* cubic PtTiSi [F-43m, no. 216]: DFT (r2SCAN) magnetic moment per atom 0.09 μB/atom
* orthorhombic ZrMnSi2 [Pmn21, no. 31]: DFT (LDA) magnetic moment per atom 0.23 μB/atom